Calculations on a (1 1 0)-oriented Pb3FeMn2 surface in Cmmm, orthorhombic with r2SCAN yield a work function of 4.1 eV. Calculations on a (0 0 1)-oriented WSn6La17O36 surface in P1, triclinic with r2SCAN yield a surface energy of 0.6 J/m2. With HSE06 with spin-orbit coupling, we obtain for PbSe2 in I4/mcm, tetragonal a theoretical band gap of 0.0 eV. Calculations on KTa2S4 in Imm2 (no spin) with r2SCAN+rVV10 yield an energy of formation of -1.4 eV/atom.